* Ag2CuVTe4 [P-42m]: r2SCAN+rVV10 DOS effective mass m$_{d}$* of the conduction band 5.5 mₑ, conduction-band effective DOS at 300 K 3.2e+20 cm^-3, E$_{CB2}$ − E$_{CB1}$ 0.03 eV, effective mass of holes 0.56 mₑ, valence-band density-of-states effective mass 0.80 mₑ, valence band effective density of states N$_{v}$ at 300 K 1.8e+19 cm^-3
* tetragonal Ni$_{2}$ZrSi$_{2}$ [P4/nmm, tetragonal]: r²SCAN unscreened Drude ħω_p 4.08 eV, unscreened plasma energy (minimum over polarisation directions) 3.13 eV, energy of the lowest plasmon mode 19.23 eV, solar energy absorption of an opaque layer 47 %, luminous transmittance of a 10 nm thick film 24 %, width of the energy range where the principal components of Re ε differ in sign 0.00 eV
* MgAg4Al [Amm2]: r²SCAN (remark: metallic, and in good metals electrons carry most of the heat) electronic thermal conductivity from the Wiedemann–Franz law at 300 K 120 W/m-K, Pugh's ductility index (B/G) 3.65, longitudinal wave velocity 4.04 km s⁻¹, transverse speed of sound 1.81 km s⁻¹, average sound speed v$_{avg}$ 2.04 km s⁻¹, Debye characteristic temperature 236 K, κ$_{min}$ 0.64 W/m-K
* rhombohedral TmH$_{2}$Cl [R-3m, rhombohedral]: r2SCAN+rVV10 (remark: 4f levels left out) computed minimum direct band gap 2.33 eV